Within r2SCAN meta-GGA, orthorhombic UBaSi2O8 (space group Cmcm) is found to have a calculated maximum gap around the Fermi energy of 2.733 eV and a calculated energy gap between occupied and unoccupied states of 2.733 eV.
Within HSE06 hybrid DFT, Al-site Pb (site 1 of 2) in orthorhombic Al2In4P5As (space group Pmm2) (substituted fraction x = 1/4) (remark: doubtful) is found to have a calculated maximum gap around the Fermi energy of 0.449 eV, a net magnetic moment of the simulation cell (spin only) of 0.000 Bohr magnetons and a highest spin moment of any atom of 0.000 Bohr magnetons.
Within r2SCANh, the neutral Si vacancy (site 1 of 3) in monoclinic Mg3GeSi4N8 (space group C2) (32-atom supercell) is found to have a calculated maximum gap around the Fermi energy of 1.085 eV and a calculated energy gap between occupied and unoccupied states of 1.085 eV.
Hf3TiS4Se4 (space group P-3m1) was studied in HSE06+D3(BJ), where its calculated maximum gap around the Fermi energy equals 0.524 eV and its calculated energy gap between occupied and unoccupied states equals 0.524 eV.